Simulation summary

We ran r²SCAN on ecandrewsite (ZnTiO3) and found that its density ρ is 5.20 g cm⁻³, its ΔE vs. competing phases is 9 meV atom⁻¹ and its cohesive energy per atom is 5.59 eV atom⁻¹. In experiments on it, the density is 5.16 g/cm³.